First-principles data

[r²SCAN+rVV10] rhombohedral Mn2YBiO6 (R3): volume per atom = 11.6 Å³/atom